Computed values

formula; space group; measured; functional; result
MgCd2HgSe4; P3m1, no. 156; -; PET-MAD-S 1.6+D3(BJ) (machine-learned potential); "c44 13.71 GPa; ν_H 0.358; polycrystalline longitudinal sound velocity 3.538 km/s; v_t (polycrystal) 1.666 km/s; elastic-constant Debye temperature T_D 183.9 K"
CsNaZn2P2; P4mm, no. 99; -; PET-OMat-S (machine-learned potential); "c44 6.82 GPa; ν_H 0.290"
MgMo2Au3; P4/mmm, no. 123; -; SevenNet-l3i5 (machine-learned potential); "c44 51.86 GPa; ν_H 0.398; polycrystalline longitudinal sound velocity 3.835 km/s; v_t (polycrystal) 1.580 km/s; elastic-constant Debye temperature T_D 206.4 K"
Al6GaSb3As4; R3m; -; SevenNet-l3i5 (machine-learned potential); "c44 22.03 GPa; ν_H 0.312; Vickers hardness (empirical model) 3.676 GPa; polycrystalline longitudinal sound velocity 4.713 km/s; v_t (polycrystal) 2.464 km/s; elastic-constant Debye temperature T_D 275.2 K"
NbSiC2; R3m, no. 160; -; PET-MAD-S 1.6 (machine-learned potential); "c44 68.03 GPa; ν_H 0.287; polycrystalline longitudinal sound velocity 8.169 km/s; v_t (polycrystal) 4.462 km/s; elastic-constant Debye temperature T_D 643.7 K"
ScHfSnN; P-3m1, no. 164; -; PET-OMAD-S (machine-learned potential); "c44 72.21 GPa; ν_H 0.279; polycrystalline longitudinal sound velocity 4.843 km/s; v_t (polycrystal) 2.683 km/s; elastic-constant Debye temperature T_D 350.6 K"
FeRhAl2; P4/mmm, no. 123; -; MACE-MPA-0 (machine-learned potential); "c44 131.3 GPa; ν_H 0.248; polycrystalline longitudinal sound velocity 7.076 km/s; v_t (polycrystal) 4.096 km/s; elastic-constant Debye temperature T_D 582.2 K"
RbLi5Bi2; P3m1, no. 156; -; PET-OMat-S+D3(BJ) (machine-learned potential); "c44 3.07 GPa; ν_H 0.283"
NiCuIn4; I422, no. 97; -; PET-OMat-S (machine-learned potential); "c44 12.09 GPa; ν_H 0.403; polycrystalline longitudinal sound velocity 3.290 km/s; v_t (polycrystal) 1.329 km/s; elastic-constant Debye temperature T_D 167.0 K"
Sc3IrGa2Al3; P-62m, no. 189; -; PET-OMat-S (machine-learned potential); "c44 87.58 GPa; ν_H 0.222; polycrystalline longitudinal sound velocity 5.768 km/s; v_t (polycrystal) 3.449 km/s; elastic-constant Debye temperature T_D 434.9 K"
chalcopyrite CuGaSe2; I-42d; Debye temperature 280 K (chalcopyrite); r²SCAN; "c44 43.92 GPa; ν_H 0.299; polycrystalline longitudinal sound velocity 4.519 km/s; v_t (polycrystal) 2.419 km/s; elastic-constant Debye temperature T_D 287.8 K"
NaBeP; P4/nmm, no. 129; -; PET-OMAD-S (machine-learned potential); "c44 35.14 GPa; ν_H 0.215; polycrystalline longitudinal sound velocity 6.704 km/s; v_t (polycrystal) 4.042 km/s; elastic-constant Debye temperature T_D 532.9 K"
MgYCu2; Fm-3m, no. 225; -; PBEsol; "c44 23.96 GPa; ν_H 0.359; polycrystalline longitudinal sound velocity 4.404 km/s; v_t (polycrystal) 2.067 km/s; elastic-constant Debye temperature T_D 266.0 K"
ilmenite-type cadmium metastannate; -; CdSnO3 (perovskite structure, Pnma): longitudinal speed of sound 6.33 km/s (polycrystal), transverse speed of sound 3.38 km/s (polycrystal); PET-OMAD-S (machine-learned potential); "c44 27.78 GPa; ν_H 0.365; polycrystalline longitudinal sound velocity 5.217 km/s; v_t (polycrystal) 2.406 km/s; elastic-constant Debye temperature T_D 343.1 K"
InAl2; I4/mmm, no. 139; -; PET-OMat-S (machine-learned potential); "c44 3.96 GPa; ν_H 0.405"
Mg2Y3Al; P-3m1, no. 164; -; PET-OMAD-S (machine-learned potential); "c44 22.28 GPa; ν_H 0.272; polycrystalline longitudinal sound velocity 4.605 km/s; v_t (polycrystal) 2.578 km/s; elastic-constant Debye temperature T_D 292.1 K"